First-principles data

compound, case, method, remark, shortest bond length B-F [Å], longest bond length B-F [Å], bond length B-O (to the surface) [Å], height above the adsorbate-free surface's top heavy atom [Å]
"dried amorphous SiO2, with strained, exposed Si and 1.4 free OH per nm²", "B atom (in BF2; bonded to 2 F, and to O of the surface) of reacted BF3 (split into BF2 (on O) and F (on Si)), coverage 0.69 per nm²", r²SCAN+rVV10, "one small patch, and a learned potential made the glass; the surface is metastable, as it has a lower form; other products may be lower", 1.32, 1.34, 1.33, -0.8